With MACE-MPA-0 (machine-learned potential), we obtain for LaScAl2O6 (P4/mmm) an enthalpy of mixing ΔH_mix from the Pm-3m end members LaAlO3 and ScAlO3 of 15.02 meV per atom.